{"compound": "Cu₂Sb₂Se₅", "space_group": "P3̄m1", "system": "two-dimensional (2D) nanosheet, 2-layer", "method": "PBE+D3(BJ)", "DOS within ~0.2 eV of E_F [states/eV per atom]": 0.600}
{"compound": "hafnium cobalt nickel silicide (HfCoNiSi₂)", "space_group": "I4̄m2", "system": "(100) surface, 7.4 Å thick film", "method": "PBE", "DOS within ~0.2 eV of E_F [states/eV per atom]": 0.728}
{"compound": "(112̄0) intermetallic ScAuGa surface", "space_group": "P6₃mc", "system": "4.4 Å thick film", "method": "PBE", "DOS within ~0.2 eV of E_F [states/eV per atom]": 1.019}
{"compound": "(110) intermetallic CoPd₂Ni surface", "space_group": "Pmm2", "system": "4.3 Å thick film", "method": "WC", "DOS within ~0.2 eV of E_F [states/eV per atom]": 1.235, "spin polarisation near the Fermi level [%]": -69.35, "largest on-site spin moment [Bohr magnetons]": 2.033}
{"compound": "ordered NiGe₀.₅Si₀.₅", "space_group": "Pmn2₁", "method": "LDA", "DOS within ~0.2 eV of E_F [states/eV per atom]": 0.292}
{"compound": "FeCoNi", "space_group": "Imm2", "system": "(010) surface, 8.8 Å film", "method": "PBEsol", "DOS within ~0.2 eV of E_F [states/eV per atom]": 1.167, "spin polarisation near the Fermi level [%]": -68.61, "largest on-site spin moment [Bohr magnetons]": 2.813}
{"compound": "C1b NiMnSb", "expt.": "ordered moment = 3.85 μB (half-Heusler, for Mn, spin moment only, XMCD sum rules)", "method": "PBE", "DOS within ~0.2 eV of E_F [states/eV per atom]": 0.248, "mean magnitude of the group velocity on the Fermi surface [10⁵ m/s]": 8.034, "largest on-site spin moment [Bohr magnetons]": 3.592}
{"compound": "CoCu", "space_group": "C2/m", "method": "PBE", "DOS within ~0.2 eV of E_F [states/eV per atom]": 0.979, "mean magnitude of the group velocity on the Fermi surface [10⁵ m/s]": 2.619, "spin polarisation near the Fermi level [%]": -65.33, "largest on-site spin moment [Bohr magnetons]": 1.596}
{"compound": "(112̄0) ordered CdS₀.₇₅Te₀.₂₅ surface", "space_group": "R3̄m", "system": "9.7 Å thick film", "method": "r2SCAN+D3(BJ)-ATM", "DOS within ~0.2 eV of E_F [states/eV per atom]": 0.138}
{"compound": "cobalt zinc telluride (CoZnTe₂)", "space_group": "R3m", "method": "PBE", "DOS within ~0.2 eV of E_F [states/eV per atom]": 0.608, "mean magnitude of the group velocity on the Fermi surface [10⁵ m/s]": 3.641, "spin polarisation near the Fermi level [%]": -6.01, "largest on-site spin moment [Bohr magnetons]": 1.370}
{"compound": "(010) ordered PtIn₁.₅Al₀.₅ surface", "space_group": "Cmmm", "system": "12.5 Å thick film", "method": "LDA", "DOS within ~0.2 eV of E_F [states/eV per atom]": 0.523}
{"compound": "cobalt nickel silicide (CoNiSi₂)", "space_group": "P2₁", "system": "(100) surface, 13.2 Å thick film", "method": "PBE", "DOS within ~0.2 eV of E_F [states/eV per atom]": 0.346}
{"compound": "(001) rock-salt scandium antimonide surface", "space_group": "Fm3̄m", "system": "17.6 Å thick film", "method": "PBEsol", "DOS within ~0.2 eV of E_F [states/eV per atom]": 0.188}
{"compound": "(001) delta′-dititanium nitride surface", "system": "6.7 Å thick film", "method": "LDA", "DOS within ~0.2 eV of E_F [states/eV per atom]": 0.706}
{"compound": "hafnium molybdenum nitride (HfMoN₂)", "space_group": "P6̄m2", "method": "PBEsol", "DOS within ~0.2 eV of E_F [states/eV per atom]": 0.618, "mean magnitude of the group velocity on the Fermi surface [10⁵ m/s]": 2.852, "Hill-averaged shear modulus G_H [GPa]": 131.3, "E_Hill [GPa]": 346.1, "elastic tensor component C11 [GPa]": 505.4, "elastic tensor component C12 [GPa]": 210.1}
{"compound": "(100) ordered CrP₀.₅As₀.₅ surface", "space_group": "Pmn2₁", "system": "4.7 Å thick film", "method": "PBE", "remark": "doubtful", "DOS within ~0.2 eV of E_F [states/eV per atom]": 0.513}